{"compound": "tetragonal Re₄VTa₅", "space_group": "P4/mmm", "method": "r2SCAN meta-GGA", "density [g/cm³]": 17.59, "ΔE vs. competing phases [meV/atom]": 39, "cohesive energy (E_coh) [eV atom⁻¹]": 7.79, "electronic density of states at the Fermi level N(EF) [per eV per atom]": 0.26}